First-principles data

GaP, Ru dopant on a Ga site (RuGa) by r²SCAN (remark: the spin is unsure) -> unpaired electron number in the q = +1 state 0.0, unpaired electron number in the q = 0 state 1, unpaired electron number in the q = -1 state 0.0, unpaired electron number in the q = -2 state 1, Ru local moment for q = 0 (PAW sphere) 0.50 Bohr magnetons, Ru local moment for q = -2 (PAW sphere) 0.49 Bohr magnetons
wurtzite AlN (P63mc), interstitial Pd by r²SCAN (remark: the spin is unsure; a lower state may be missing) -> unpaired electron number in the q = +4 state 0.0, unpaired electron number in the q = +3 state 1, unpaired electron number in the q = +2 state 2, unpaired electron number in the q = +1 state 1, unpaired electron number in the q = 0 state 0.0, unpaired electron number in the q = -2 state 0.0
diamond (C), substitutional Cd (CdC) by r²SCAN (remark: the spin is unsure) -> unpaired electron number in the q = +2 state 2, unpaired electron number in the q = +1 state 3, unpaired electron number in the q = 0 state 2, unpaired electron number in the q = -1 state 1, unpaired electron number in the q = -2 state 0.0, Cd local moment for q = +2 (PAW sphere) 0.29 Bohr magnetons
α-quartz SiO<sub>2</sub>, Zr dopant on a Si site (ZrSi) by r²SCAN (remark: the spin is unsure) -> unpaired electron number in the q = +1 state 1, unpaired electron number in the q = 0 state 0.0, unpaired electron number in the q = -2 state 0.0
B-Ta<sub>2</sub>O<sub>5</sub> (C2/c, No. 15), Mo interstitial (Mo<sub>i</sub>) by r²SCAN (remark: the spin is unsure; a lower state may be missing) -> unpaired electron number in the q = 0 state 0.0, Mo local moment for q = +5 (PAW sphere) 0.79 Bohr magnetons, Mo local moment for q = +4 (PAW sphere) 1.52 Bohr magnetons, Mo local moment for q = +3 (PAW sphere) 2.17 Bohr magnetons, Mo local moment for q = +2 (PAW sphere) 1.54 Bohr magnetons, Mo local moment for q = +1 (PAW sphere) 0.80 Bohr magnetons
zinc-blende CdS (F-43m, No. 216), N dopant on a S site (NS) by r²SCAN (remark: the spin is unsure) -> unpaired electron number in the q = +3 state 2, unpaired electron number in the q = +2 state 1, unpaired electron number in the q = +1 state 0.0, unpaired electron number in the q = 0 state 1, unpaired electron number in the q = -1 state 0.0
zinc-blende Ge<sub>0.5</sub>Si<sub>0.5</sub>, In dopant on a Si site (InSi) by r²SCAN -> unpaired electron number in the q = 0 state 1, unpaired electron number in the q = -1 state 0.0, In local moment for q = 0 (PAW sphere) 0.06 Bohr magnetons
BN (F-43m), O on N's site by r²SCAN -> unpaired electron number in the q = +1 state 0.0, unpaired electron number in the q = 0 state 1
α-Al2O3 (R-3c), Ru on Al's site by r²SCAN (remark: the spin is unsure) -> unpaired electron number in the q = +2 state 3, unpaired electron number in the q = +1 state 2, unpaired electron number in the q = 0 state 1, unpaired electron number in the q = -1 state 0.0, unpaired electron number in the q = -5 state 0.0, Ru local moment for q = +2 (PAW sphere) 2.10 Bohr magnetons
4H-SiC, Ag dopant on a Si site (AgSi), lattice site of multiplicity 2 and Wyckoff letter b, bonded to 4 C, bond lengths averaging 1.89 Å by r²SCAN (remark: the spin is unsure) -> unpaired electron number in the q = +1 state 2, unpaired electron number in the q = 0 state 3, unpaired electron number in the q = -1 state 2, unpaired electron number in the q = -2 state 1, unpaired electron number in the q = -3 state 0.0, Ag local moment for q = 0 (PAW sphere) 0.45 Bohr magnetons
diamond-cubic Ge (Fd-3m), Cd on Ge's site by r²SCAN (remark: the spin is unsure) -> unpaired electron number in the q = -1 state 1, unpaired electron number in the q = -2 state 0.0, Cd local moment for q = -1 (PAW sphere) 0.06 Bohr magnetons
orthorhombic Ta<sub>3</sub>N<sub>5</sub>, Mg dopant on a Ta site (MgTa), 8f Wyckoff site, 6 N neighbours, mean distance 2.09 Å by r²SCAN -> unpaired electron number in the q = +1 state 0.0, unpaired electron number in the q = 0 state 1, unpaired electron number in the q = -1 state 0.0, unpaired electron number in the q = -3 state 0.0